We ran DFT-PBE on the Ca-Zn-Ga compound CaZnGa₄ (P-6m2) and found that its formation energy is -0.19 eV/atom.
We ran DFT-r2SCAN on barium gallium silicide (Ba₂GaSi₃) (P3m1) and found that its formation energy is -0.49 eV/atom.
We ran DFT-r2SCAN on cubic Laves phase Pt₂Na and found that its formation energy is -0.44 eV/atom.
We ran DFT-r2SCAN on lithium zinc nitride (LiZn₄N₃) (R-3m) and found that its formation energy is -0.12 eV/atom.
When niobium antimonide (NbSb) (P-6m2) is calculated with r2SCAN+rVV10, the formation energy is -0.25 eV/atom.
We ran r2SCAN+rVV10 on sulvanite-type TaCu₃Se₄ and found that its formation energy is -0.57 eV/atom.
When La₆Ge₂I₇ (C2/m) is calculated with r2SCAN+rVV10, the formation energy is -1.53 eV/atom.
When potassium gold telluride (KAuTe₂) (P4/mbm) is calculated with r2SCAN+rVV10, the formation energy is -0.58 eV/atom.
When NiSi₃P₃ (Imm2) is calculated with DFT-r2SCAN, the formation energy is -0.26 eV/atom.
When lithium lead oxide (Li₂PbO₂) (P-3m1) is calculated with DFT-PBE, the formation energy is -1.41 eV/atom.
We ran DFT-r2SCAN on KNaTeO3 (P-3) and found that its formation energy is -1.61 eV/atom.
When Ge₂TeSe (R3m) is calculated with r2SCAN+rVV10, the formation energy is -0.10 eV/atom.